First-principles data

compound & symmetry & functional & result \\
\hline
Cs3ZrF7 & Cm, #8 & r2SCAN & average volume per atom 22.0 A^3/atom \\
Cs2Li3AlO4 & Ibam & r2SCAN & average Bader volume per Cs atom 29.9 Å³; average Bader volume per Li atom 3.0 Å³; average Bader volume per Al atom 3.6 Å³; average Bader volume per O atom 18.3 Å³ \\
ScIn4 & I4/m & r2SCAN & unscreened Drude plasma energy 5.73 eV; minimum Drude plasma frequency over polarization directions 5.39 eV; lowest plasmon energy ħω_pl 11.77 eV; Q_LSP (−ε′/ε″) at 633 nm 0.37; solar absorptance of an opaque sample 27 %; VLT (10 nm film) 13 % \\
LiAg3Ru2O6 & C2/m, #12 & r2SCAN & shear modulus 36.3 GPa; Young's modulus 99.1 GPa; Poisson ratio 0.36; density 7.10 g/cc; bulk modulus 114 GPa; universal elastic anisotropy index 4.6 \\
Rh2Al & Pnma & r2SCAN & interband imaginary permittivity ε″ at 0.5 eV 83; interband imaginary permittivity ε″ at 0.75 eV 65; interband imaginary permittivity ε″ at 1 eV 49; interband imaginary permittivity ε″ at 1.25 eV 47; interband imaginary permittivity ε″ at 1.5 eV 41; interband imaginary permittivity ε″ at 2 eV 30 \\
TlPb2OsO6 & P21/c & HSE06 & calculated E_g 0.00 eV \\
Sc3Ni2In3 & P-62m, #189 & r2SCAN & interband imaginary permittivity ε″ at 0.5 eV 52; interband imaginary permittivity ε″ at 0.75 eV 44; interband imaginary permittivity ε″ at 1 eV 48; interband imaginary permittivity ε″ at 1.25 eV 28; interband imaginary permittivity ε″ at 1.5 eV 23; interband imaginary permittivity ε″ at 2 eV 17 \\
TlCdVF6 & Imma, #74 & r²SCAN+U & Tl 6s electron count per atom (filled states) 1.9; occupied Tl 6s band center relative to the valence band maximum -3.44 eV; Tl 6p electron count per atom (filled states) 0.3; occupied Tl 6p band center relative to the valence band maximum -4.83 eV; Cd 4d electron count per atom (filled states) 10; occupied Cd 4d band center relative to the valence band maximum -7.77 eV \\
V2FeNi5 & Pbam, #55 & r2SCAN & Drude plasma energy ħΩ_p 2.59 eV; root mean square (RMS) electron velocity on the Fermi surface 2.13 ×10⁵ m/s; figure of merit ρ_0λ 20.4 ×10⁻¹⁶ Ω m²; minimum plasma energy ħω_p 2.50 eV; Drude plasma energy (maximum over directions) 2.71 eV; ρλ along the most favorable axis 17.8 ×10⁻¹⁶ Ω m² \\
C14H10F4N2O4 & P-1, #2 & r²SCAN+rVV10 & heat of formation -0.50 eV per atom \\
MoCrP2 & P63/mmc & r2SCAN & average volume per atom 14.3 A^3/atom \\
Y6As2PS3 & C2/m, #12 & r2SCAN & real relative permittivity (n² − k²) at 633 nm 2.2; imaginary part of the dielectric function at 633 nm 0.76 \\
Rb3Au3As2 & R-3m, #166 & r²SCAN+rVV10 & average Bader volume per Rb atom 27.9 Å³; average Bader volume per Au atom 27.9 Å³; average Bader volume per As atom 33.1 Å³ \\
MgNiPdO4 & Imma, #74 & r²SCAN+U & average Bader volume per Mg atom 5.4 Å³; average Bader volume per Ni atom 8.6 Å³; average Bader volume per Pd atom 10.8 Å³; average Bader volume per O atom 12.9 Å³ \\
LaAm3N4 & Cmmm & r2SCAN & average Bader volume per La atom 19.1 Å³; average Bader volume per Am atom 18.3 Å³; average Bader volume per N atom 14.1 Å³ \\
Cs4AuBrF2 & I4/mmm, #139 & r²SCAN shifted to the HSE06 gap + SOC & E_onset (direct absorption, α = 1/μm) 3.26 eV; calculated onset energy in excess of the band gap E_g 0.06 eV; E_onset (direct absorption, α = 10/μm) 3.82 eV; coefficient of direct absorption for 589 nm light 0.00 per μm; η_max of an ideal 0.5 μm thick solar cell (direct transitions only) 2.4 % \\